DFT results

| Formula | Symmetry | Case | Functional | Remark | E$_{surf}$ [J/m2] | measured |
|---|---|---|---|---|---|---|
| hcp Zn | - | (0001) surface, film 7.4 angstroms in thickness | WC | doubtful: it includes the strain energy of another functional's geometry | 0.5 | surface energy 0.575 J/m² (hcp, single crystal, (0001) face, cleavage) |
| trigonal Cd$_{2}$HgS$_{2}$Te | P3m1 | (11$\bar{2}$0) surface, film 4.3 angstroms in thickness | SCAN | doubtful: it includes the strain energy of another functional's geometry | 0.2 | - |
| C11b MoSi$_{2}$ | - | (001) surface, film 11.7 angstroms in thickness | vdW-DF-cx | doubtful: it includes the strain energy of another functional's geometry | 2.7 | - |
| orthorhombic CsCuCl$_{2}$Br | Cmcm | (100) surface, film 10.8 angstroms in thickness | DFT (PBE) | doubtful: it includes the strain energy of another functional's geometry | 0.2 | - |
| rhombohedral Al$_{5}$P$_{3}$As$_{2}$ | R3m | (11$\bar{2}$0) surface, film 7.9 angstroms in thickness | DFT (PBEsol) | - | 0.9 | - |
| orthorhombic MgCuAl$_{2}$ | Cmcm | (001) surface, film 7.0 angstroms in thickness | PET-OMat-S (machine-learned potential) | - | 1.4 | - |
| rhombohedral In$_{4}$AlP$_{5}$ | R3m | (11$\bar{2}$0) surface, film 4.1 angstroms in thickness | DFT-LDA | doubtful: it includes the strain energy of another functional's geometry | 0.7 | - |
| zinc-blende GaAs | F-43m | (110) surface, 4.1 Å film | WC | doubtful: it includes the strain energy of another functional's geometry | 0.6 | surface energy 0.86 J/m² (zinc-blende, (110) face) |